Calculated properties

Q: What does DFT-LDA give for a 5-layer stack of MoS2 in AbA CaC AcA BaB AbA stacking (sites lettered from the bottom, anions in capitals) (remark: not checked against measurements)?
A: The spacing between the facing atomic planes of layers 1 and 2 (from the bottom) is 2.896 Å, the spacing between the facing atomic planes of layers 2 and 3 (from the bottom) is 2.928 Å, the spacing between the facing atomic planes of layers 3 and 4 (from the bottom) is 2.898 Å and the spacing between the facing atomic planes of layers 4 and 5 (from the bottom) is 2.926 Å.

Q: What does DFT-LDA give for a 5-layer stack of WS2 in AbA BcB AbA BcB CaC stacking (sites lettered from the bottom, anions in capitals) (remark: not checked against measurements)?
A: The spacing between the facing atomic planes of layers 1 and 2 (from the bottom) is 2.936 Å, the spacing between the facing atomic planes of layers 2 and 3 (from the bottom) is 2.944 Å, the spacing between the facing atomic planes of layers 3 and 4 (from the bottom) is 2.944 Å and the spacing between the facing atomic planes of layers 4 and 5 (from the bottom) is 2.937 Å.

Task: estimate the optB86b-vdW result for a 5-layer stack of WSe2 in AbA CaC AbA BcB CbC stacking (sites lettered from the bottom, anions in capitals) (remark: not checked against measurements).
Answer: spacing between the facing atomic planes of layers 1 and 2 (from the bottom) 3.199 Å, spacing between the facing atomic planes of layers 2 and 3 (from the bottom) 3.199 Å, spacing between the facing atomic planes of layers 3 and 4 (from the bottom) 3.198 Å and spacing between the facing atomic planes of layers 4 and 5 (from the bottom) 3.187 Å